We ran DFT-r2SCAN on the Ta5P6 (11-23) surface (space group P6_3/mcm) and found that its surface energy is 1.14 J/m2. When the YPd2Al3 (30-31) surface (space group P6/mmm) is calculated with DFT-r2SCAN, the surface energy is 1.62 J/m2. When the rhombohedral LaAlO3 (11-20) surface (space group R-3c) is calculated with r2SCAN+rVV10, the surface energy is 1.78 J/m2. We ran r2SCAN+rVV10 on the alpha-Sn (210) surface (space group Fd-3m) and found that its surface energy is 0.79 J/m2. Experiment gives Sn (I41/amd) a mean surface energy of 0.68 J/m² (solid at melting point). When the Ta2V3Si3 (213) surface (space group I4cm) is calculated with DFT-r2SCAN, the surface energy is 2.51 J/m2. When the Sr3Ga2P4 (101) surface (space group C2/c) is calculated with r2SCAN+rVV10, the surface energy is 0.63 J/m2. We ran DFT (LDA) on the (111) surface of Heusler ScPd2Al (space group Fm-3m) and found that its surface energy is 1.80 J/m2. When the (10-1) surface of Mg4Mo2O9 (space group C2/c) is calculated with DFT-r2SCAN, the surface energy is 1.07 J/m2.